DFT results

With r²SCAN, we obtain for GaCr3V4 [P4/mmm] a modulus of rigidity of 71.7 GPa, a tensile modulus of 173 GPa, a Poisson's ratio (μ) of 0.21, a ρ_calc of 6.88 g/cm³, an incompressibility K of 98.0 GPa and a universal anisotropy factor AU of 0.03.